When Ta2ZnAl5 (P4/mmm) is calculated with DFT (r2SCAN), the shear modulus is 109 GPa and the Young's modulus is 262 GPa.

When Be4MgS5 (I-4) is calculated with r2SCAN+rVV10, the shear modulus is 52 GPa and the Young's modulus is 130 GPa.

When TbScSe2 (C2/m) is calculated with DFT (r2SCAN), the shear modulus is 38 GPa and the Young's modulus is 98 GPa.

We ran DFT (r2SCAN) on BeAg2SiO4 (P1) and found that its shear modulus is 45 GPa and its Young's modulus is 121 GPa.

We ran r2SCAN+U on W2HfO8 (C2/c) and found that its shear modulus is 43 GPa and its Young's modulus is 107 GPa.

We ran DFT (r2SCAN) on Al6Ni5O14 (Cmmm) and found that its shear modulus is 110 GPa and its Young's modulus is 281 GPa.

When HfW6O12 (R-3) is calculated with DFT (r2SCAN), the shear modulus is 70 GPa and the Young's modulus is 176 GPa.

We ran r2SCAN+D4 on Pt3Se4 (R-3m) and found that its shear modulus is 34 GPa and its Young's modulus is 87 GPa.